| crystal | space group | system | method | remark | result |
|---|---|---|---|---|---|
| rhombohedral LiCa₂AgBr₆ | R3, rhombohedral | - | DFT (r2SCAN) | - | lowest optical phonon frequency at Γ (imaginary shown as negative) 44.90 cm^-1 |
| tetragonal AlBAs₂ | P-4m2, tetragonal | -0.75% biaxial strain in the (001) plane | r²SCAN+D3(BJ) | - | E_strained − E_unstrained 1.219 meV/atom; half-trace of the in-plane stress tensor (compression negative) -1.456 GPa |
| cubic Cs₂LiAlCl₆ | Fm-3m, cubic | at 1 GPa | r²SCAN+D4 | without LO-TO splitting | highest optical phonon frequency at Γ 340 cm^-1 |
| rhombohedral Zr₂Pt₂GeSn | R3m, rhombohedral | - | MGGAC | - | directional harmonic mean hole mass ⟨1/mh*⟩⁻¹ 0.441 m_0 |
| Mg6ZnO7 | R-3m | - | hybrid DFT (HSE06) | - | calculated band-gap energy 5.4 eV |
| monoclinic SnTiMoS₅Se | Cm, monoclinic | - | r²SCAN+rVV10 | - | atomic volume 21 Å³ per atom |
| tetragonal SrAg₂S₂ | I4/mmm, tetragonal | - | DFT (r2SCAN) | - | electron band mass 0.19 m_0 |
| monoclinic CaNb₂O₆ | C2/m, monoclinic | on the lattice of CaV2O6 | hybrid DFT (HSE06) | - | calculated band-gap energy 5.5 eV |